DFT results

formula & space group & system & functional & result & observed \\
\hline
PbGeO4 & Cmmm & - & SevenNet-0 (machine-learned potential) & E_form -1.16 eV atom⁻¹ & - \\
Pd2Si & P-62m & - & MACE-MPA-0 (machine-learned potential) & E_form -0.69 eV atom⁻¹ & formation enthalpy = -240 kJ/mol, or -0.828 eV/atom (298 K) \\
BiSbSeTe2 & R3m & 2D slab, 2 layers & SevenNet-0+D3(BJ) (machine-learned potential) & cleavage energy 0.47 J/m2 & - \\
Ni2PI(0 1 0) & Cm & 3.7 Å film & DFT-PBE & ⟨d_NN⟩ 2.216 Å; extent of the slab's atomic coordinates along the surface normal 2.864 Å; closest atom–atom distance 2.119 Å & - \\